{"compound": "CaZnW2O8", "space_group": "P2", "method": "LDA", "remark": "doubtful: it includes the strain energy of another functional's geometry", "formation enthalpy [eV per atom]": -2.6}
{"compound": "CuGaW2O8", "space_group": "C2/c", "method": "WC", "theoretical direct band gap [eV]": 0.917}
{"compound": "CdHg4S5", "space_group": "I-4m2", "method": "B3LYP", "theoretical direct band gap [eV]": 0.882}
{"compound": "Pb2CrN2", "space_group": "I4/mmm", "method": "rev-vdW-DF2", "density of electronic states g(E) within roughly 0.2 eV on either side of the Fermi level [states/eV per atom]": 0.356, "maximum atom-resolved spin moment [μB]": 2.148}